Simulation summary

formula & case & functional & remark & intrinsic-atomic-orbital (IAO) charge of Si (ground state) [e] \\
\hline
nitrogen-containing SiO2 on the (001) surface of silicon & Si atom (bonded to 3 O at 1.61 to 1.62 Å and 1 S at 2.10 Å; bonded to the added S; 1.7 Å into the amorphous SiO2 from the interface) at an N dangling bond (backed by two Si) with S in place of the N (charge 0; 2.1 Å into the amorphous SiO2 from the interface) in a stack & DFT-HSE06 & one small model of the interface & 1.58 \\
nitrided SiO2 on the polar faces of 4H-SiC & Si atom (bonded to 4 O at 1.59 to 1.65 Å; 3.4 Å from the defect's centre; 2.3 Å into the amorphous SiO2 from the interface at the C face (000-1) of 4H-SiC) at interstitial O (charge +1; spin moment 1 μB; 0.8 Å into the 4H-SiC from the interface at the C face (000-1) of 4H-SiC) in a stack & DFT-HSE06 & one small model of the interface; a lower structure may be missing & 1.84 \\